DFT results

NbSeBr₃ (P2/c), start: HSE06 by GW (G0W0 from HSE06) => calculated energy gap 2.22 eV
Pb₈In₁₅AlO₄₀ (Cm) by HSE06 => calculated energy gap 1.66 eV
Hg7Cd24GeSe32 (P-43m), no spin by r2SCAN+rVV10 => calculated energy gap 0.21 eV
ScGaO₃ (C2/m) by PBE0 => calculated energy gap 6.06 eV
BePbP₂ (I-42d) by DD-r2SCANH with spin-orbit coupling => calculated energy gap 0.60 eV
Rb3SbSe3 (P213) by r2SCAN+rVV10 => calculated energy gap 2.64 eV
BiSb₃S₆ (P2₁/m) by HSE06 => calculated energy gap 1.40 eV
TlSbTe₂ (R-3m) by HSE06 => calculated energy gap 0.42 eV